First-principles data

Task: estimate the WC result for 2H-CuAlO2 (P63/mmc).
Answer: mean electron effective mass 0.66 electron masses

Task: estimate the PBEsol result for ZrNbC (P-3m1) (superlattice period 2 + 2).
Answer: volume 15.1 Å³ per atom

Task: estimate the PBEsol result for Cs5KSbAs (P3m1) (superlattice period 2 + 2).
Answer: volume 47.9 Å³ per atom

Q: What does LDA give for YAgTe2 (P-3m1) (remark: doubtful: it includes the strain energy of another functional's geometry)?
A: The formation energy is -0.86 eV per atom.